Simulation summary

According to RPBE at r²SCAN's lattice, a pair made of hydrogen in an interstitial position and the oxygen self-interstitial (H(i)–O(i)) in A-La2O3 (charge -1, at a 6-fold site of O, C2h symmetry, local vibrational mode: the highest of 5, a bend or wag of H across its bonds to O and O) (remark: the structure may be metastable in r2SCAN) has a vibrational wavenumber in the harmonic approximation using a cell with 70 sites and a single k point of 1267 cm-1.